Formula	System	Theory	Remark	Result
amorphous Al2O3 with 7.2 OH per nm², carrying the product of Mo(cht)(CO)3 → Mo(cht)(CO)2* + CO	H2 adsorbed, 1.11 nm² surface unit cell	transition-state theory on ωB97M-V//r2SCAN+rVV10	not checked against measurements; one patch of a glass that a learned potential made; the slab has a lower form	Arrhenius activation energy of molecular desorption (250 °C) 0.06 eV; log10 of the rate constant of molecular desorption in s⁻¹ (150 °C) 12.5; log10 of the rate constant of molecular desorption in s⁻¹ (250 °C) 12.7; log10 of the rate constant of molecular desorption in s⁻¹ (350 °C) 12.8; log10 of the rate constant of molecular desorption in s⁻¹ (450 °C) 12.8
bare Ru(0001)	bis(ethylcyclopentadienyl)ruthenium adsorbed on a full inhibitor layer of benzaldehyde (bound by benzaldehyde → C7H5O* + ½ H2; 2.5 per nm²), 1.57 nm² cell	transition-state theory on rev-vdW-DF2//r2SCAN+rVV10	not checked against measurements; with estimated vibrations	Arrhenius activation energy of molecular desorption (250 °C) 0.78 eV; log10 of the rate constant of molecular desorption in s⁻¹ (150 °C) 8.9; log10 of the rate constant of molecular desorption in s⁻¹ (250 °C) 10.7; log10 of the rate constant of molecular desorption in s⁻¹ (350 °C) 11.9
dried non-crystalline SiO2 featuring exposed, strained Si sites and free OH groups at an areal density of 1.4 nm⁻²	SnCl4 adsorbed, 1.45 nm² surface unit cell	transition-state theory on ωB97M-V//r2SCAN+rVV10	not checked against measurements; one patch of a glass that a learned potential made; the slab has a lower form	Arrhenius activation energy of molecular desorption (250 °C) 0.79 eV; log10 of the rate constant of molecular desorption in s⁻¹ (150 °C) 7.5; log10 of the rate constant of molecular desorption in s⁻¹ (250 °C) 9.3; log10 of the rate constant of molecular desorption in s⁻¹ (350 °C) 10.5; log10 of the rate constant of molecular desorption in s⁻¹ (450 °C) 11.4
clean W(110)	triethylaluminium adsorbed on a full inhibitor layer of aniline (bound by aniline → C6H6N* + ½ H2; 2.0 per nm²), less one molecule per cell,, 1.48 nm² surface unit cell	transition-state theory on r2SCAN+rVV10	not checked against measurements; with estimated vibrations	Arrhenius activation energy of molecular desorption (250 °C) 2.59 eV; log10 of the prefactor of molecular desorption in s⁻¹ (250 °C) 20.4; log10 of the rate constant of molecular desorption in s⁻¹ (150 °C) -10.4; log10 of the rate constant of molecular desorption in s⁻¹ (250 °C) -4.5; log10 of the rate constant of molecular desorption in s⁻¹ (350 °C) -0.5